DFT results

r²SCAN predicts that an O atom (bonded to 2 In, 1 Ga and 1 Zn; 2.98 Å from the defect) at an O vacancy (charge +2; the missing O was bonded to 3 In and 1 Zn; nearest metals Zn at 2.1 Å, In at 2.2 Å, In at 2.8 Å, In at 2.9 Å and Ga at 3.1 Å) in amorphous In-Ga-Zn-O (In:Ga:Zn = 2:1:1) (remark: such values missed their lab check; a learned potential made the glass; includes a lasting rearrangement of the glass) has a ¹⁷O QCC (C_Q) of 2.04 MHz and an EFG asymmetry parameter η of 0.51.
r²SCAN predicts that an O atom (bonded to 1 In, 1 Ga and 2 Zn; 3.83 Å from the defect) at interstitial H (charge -1; as a hydroxyl; nearest metals Zn at 2.3 Å, Zn at 2.4 Å, Ga at 2.5 Å, In at 2.7 Å and In at 3.0 Å) in amorphous In-Ga-Zn oxide (In:Ga:Zn = 1:2:1) (remark: such values missed their lab check; a learned potential made the glass; metals trap two of the electrons, and in HSE06 such forms are almost never as stable as charge +1) has a ¹⁷O QCC (C_Q) of 3.61 MHz and an EFG asymmetry parameter η of 0.59.
LAK on r2SCAN geometries predicts that an O atom (bonded to 1 In, 1 Ga and 2 Zn at 1.86 to 2.19 Å) in amorphous In-Ga-Zn-O (In:Ga:Zn = 2:1:2) (defect-free quenched configuration #3) (remark: such values missed their lab check; a learned potential made the glass) has a ¹⁷O QCC (C_Q) of 2.58 MHz.
HSE06 on r2SCAN geometries predicts that an O atom (bonded to 3 Ga; 3.45 Å from the defect) at interstitial H (charge -1; as a hydroxyl; nearest metals Ga at 2.5 Å, Ga at 2.5 Å, Ga at 2.7 Å, Ga at 3.0 Å and Ga at 3.1 Å) in a-InGaO (In:Ga = 1:5) (remark: such values missed their lab check; a learned potential made the glass; metals trap two of the electrons, and in HSE06 such forms are almost never as stable as charge +1; includes a lasting rearrangement of the glass) has a ¹⁷O QCC (C_Q) of 4.32 MHz.
LAK on r2SCAN geometries gives an O atom (bonded to 2 Ga and 1 Zn; 3.49 Å from the defect) at an O vacancy (charge +2; the missing O was bonded to 4 Zn; nearest metals Zn at 2.2 Å, Zn at 2.6 Å, Zn at 3.0 Å, Ga at 3.1 Å and Zn at 3.2 Å) in amorphous Ga-Zn oxide (Ga:Zn = 1:2) (remark: such values missed their lab check; a learned potential made the glass; the sign means little, as η is near 1) a ¹⁷O QCC (C_Q) of -3.54 MHz.
LAK on r2SCAN geometries predicts that an O atom (bonded to 1 In and 3 Ga; 2.63 Å from the defect) at an O vacancy holding two H (charge +2; as one H on metal and a hydroxyl; the missing O was bonded to 2 In, 1 Ga and 1 Zn; nearest metals In at 2.0 Å, Zn at 2.1 Å, Ga at 2.3 Å, In at 2.8 Å and Zn at 3.2 Å) in amorphous InGaZnO4 (remark: such values missed their lab check; a learned potential made the glass) has a ¹⁷O QCC (C_Q) of -2.73 MHz.
LAK on r2SCAN geometries gives an O atom (of a hydroxyl; neighbours In at 2.13 Å (which has 6 O), In at 2.27 Å (6 O), In at 2.30 Å (6 O); H at 1.003 Å; 1.0 Å from the defect) at interstitial H (charge +1; as a hydroxyl; nearest metals In at 2.5 Å, In at 2.7 Å, In at 2.7 Å, In at 2.9 Å and In at 3.0 Å) in a-InGaO (In:Ga = 3:1) (remark: such values missed their lab check; a learned potential made the glass; includes a lasting rearrangement of the glass) a ¹⁷O QCC (C_Q) of -4.12 MHz and an EFG asymmetry parameter η of 0.52.
r²SCAN predicts that an O atom (bonded to 2 In and 2 Zn at 2.02 to 2.19 Å) in amorphous In-Ga-Zn-O (In:Ga:Zn = 5:1:6) (defect-free quenched configuration #1) (remark: such values missed their lab check; a learned potential made the glass) has a ¹⁷O QCC (C_Q) of 2.38 MHz and an EFG asymmetry parameter η of 0.60.
LAK on r2SCAN geometries predicts that an O atom (bonded to 2 Ga and 1 Zn; 3.37 Å from the defect) at interstitial H (charge -1; as a hydroxyl; nearest metals Ga at 2.6 Å, Zn at 2.7 Å, Ga at 3.1 Å, Ga at 3.2 Å and Ga at 3.3 Å) in amorphous Ga-Zn oxide (Ga:Zn = 5:1) (remark: such values missed their lab check; a learned potential made the glass; metals trap two of the electrons, and in HSE06 such forms are almost never as stable as charge +1; includes a lasting rearrangement of the glass) has a ¹⁷O QCC (C_Q) of 4.93 MHz.
LAK on r2SCAN geometries predicts that an O atom (bonded to 1 In, 1 Ga and 2 Zn; 2.59 Å from the defect) at interstitial H (charge +1; as a hydroxyl; nearest metals Zn at 2.5 Å, Zn at 2.5 Å, Zn at 2.5 Å, In at 2.6 Å and Zn at 3.1 Å) in amorphous In-Ga-Zn-O (In:Ga:Zn = 1:3:6) (remark: such values missed their lab check; a learned potential made the glass) has a ¹⁷O QCC (C_Q) of -3.21 MHz.
LAK on r2SCAN geometries gives an O atom (bonded to 2 In and 2 Ga; 3.62 Å from the defect) at interstitial H (charge -1; as a hydroxyl; nearest metals Ga at 2.4 Å, Ga at 2.4 Å, Ga at 2.6 Å, In at 2.9 Å and In at 3.1 Å) in a-InGaO (In:Ga = 1:1) (remark: such values missed their lab check; a learned potential made the glass; it may ionize in a larger cell; metals trap two of the electrons, and in HSE06 such forms are almost never as stable as charge +1; includes a lasting rearrangement of the glass) a ¹⁷O QCC (C_Q) of 0.78 MHz.
LAK on r2SCAN geometries predicts that an O atom (bonded to 1 In and 3 Zn; to 4 Zn without the defect; 3.73 Å from the defect) at an O vacancy (charge 0; the missing O was bonded to 1 In and 3 Zn; nearest metals Zn at 1.4 Å, Zn at 1.8 Å, In at 2.0 Å, Zn at 2.5 Å and Zn at 3.1 Å) in a-InZnO (In:Zn = 1:3) (remark: such values missed their lab check; a learned potential made the glass; the structure isn't a minimum in HSE06) has a ¹⁷O QCC (C_Q) of 3.39 MHz.
r²SCAN gives an O atom (bonded to 1 In and 2 Ga at 1.82 to 2.18 Å) in amorphous In-Ga-Zn-O (In:Ga:Zn = 2:3:1) (defect-free quenched configuration #2) (remark: such values missed their lab check; a learned potential made the glass) a ¹⁷O QCC (C_Q) of 5.09 MHz and an EFG asymmetry parameter η of 0.37.
r²SCAN gives an O atom (bonded to 3 In and 1 Zn; 3.31 Å from the defect) at interstitial H (charge +1; as a hydroxyl; nearest metals Zn at 2.5 Å, Zn at 2.6 Å, In at 2.6 Å, In at 2.6 Å and Zn at 2.8 Å) in amorphous In-Zn oxide (In:Zn = 1:2) (remark: such values missed their lab check; a learned potential made the glass) a ¹⁷O QCC (C_Q) of 2.06 MHz and an EFG asymmetry parameter η of 0.67.
r2SCAN with semicore states predicts that an O atom (bonded to 1 In, 1 Ga and 2 Zn at 1.84 to 2.28 Å) in amorphous In-Ga-Zn-O (In:Ga:Zn = 1:1:4) (defect-free quenched configuration #2) (remark: such values missed their lab check; a learned potential made the glass) has a ¹⁷O QCC (C_Q) of 2.93 MHz.
HSE06 on r2SCAN geometries predicts that an O atom (bonded to 2 In and 2 Ga at 1.83 to 2.62 Å) in amorphous In-Ga oxide (In:Ga = 2:1) (defect-free, quenched sample 1) (remark: such values missed their lab check; a learned potential made the glass) has a ¹⁷O QCC (C_Q) of 4.32 MHz.